Formula; Space group; System; Functional; Energy in BEEF-vdW above the mixture of its competing phases [meV per atom]
MgAl2GeO6; #146; compare: mixture; BEEF-vdW against the same mixture relaxed again; 55